[r²SCAN] TiSi6(BH4)4F24 (space group C2, #5): density = 1.79 g/cm³, energy above competing phases = 24 meV/atom, cohesive energy = 4.29 eV/atom
[r²SCAN+rVV10] Cu2HgSiO4 (space group I-42m): density = 7.34 g/cm³, energy above competing phases = 247 meV/atom, cohesive energy = 4.45 eV/atom, states at Fermi level = 0.62 per eV per atom
[HSE06] Ca5La6Ga18O6SeS36 (space group P1, #1): density = 3.75 g/cm³
[r²SCAN] CuGaSi2O6 (space group C2/c): density = 3.51 g/cm³, energy above competing phases = 87 meV/atom, cohesive energy = 5.64 eV/atom
[r²SCAN+rVV10] ordered Sn0.5Ge0.5Se (space group R3m, #160): density = 5.79 g/cm³, energy above competing phases = 64 meV/atom, cohesive energy = 3.53 eV/atom
[r²SCAN+rVV10] MgAl3As3Te (space group P3m1, #156): density = 3.82 g/cm³, cohesive energy = 3.72 eV/atom
[r²SCAN] CeTh7O16 (space group Fmmm): density = 9.64 g/cm³, energy above competing phases = 3 meV/atom, cohesive energy = 7.92 eV/atom
[LDA] platinum indium germanide Pt4In3Ge4 (space group R-3m, #166): density = 11.48 g/cm³, energy above competing phases = 94 meV/atom, states at Fermi level = 0.30 per eV per atom
[r²SCAN] intermetallic W3Ga (space group Pmma, #51): density = 16.69 g/cm³, cohesive energy = 6.49 eV/atom, states at Fermi level = 0.684 per eV per atom
[r²SCAN] magnesium zinc vanadium selenide Mg11Zn4VSe16 (space group I4/mmm, #139): density = 4.79 g/cm³, energy above competing phases = 100 meV/atom, cohesive energy = 3.37 eV/atom, states at Fermi level = 0.11 per eV per atom
[r²SCAN] CaTa2O6 (space group Pnma): density = 7.41 g/cm³, energy above competing phases = -29 meV/atom, cohesive energy = 7.18 eV/atom
[r²SCAN+D4] ThGeSe3 (space group P21/m): density = 6.96 g/cm³
[r²SCAN] NiPd4Pt3 (space group I4/mmm): density = 15.12 g/cm³, energy above competing phases = 39 meV/atom, cohesive energy = 4.80 eV/atom, states at Fermi level = 1.47 per eV per atom
[r²SCAN+rVV10] Ti(IO3)4 (space group P-1): density = 5.03 g/cm³, energy above competing phases = -12 meV/atom, cohesive energy = 3.49 eV/atom [experiment: Ti(IO3)4 (phase not stated): density 4.08 g/cm³ (305 K, pycnometry)]
[r²SCAN] tantalum gold carbide Ta8Au3C4 (space group P-3m1, #164): density = 15.82 g/cm³, energy above competing phases = 25 meV/atom, cohesive energy = 7.49 eV/atom, states at Fermi level = 0.42 per eV per atom
[HSE06] Sr16Ti15TeO48 (space group R3m, #160), treated as non-magnetic: density = 5.17 g/cm³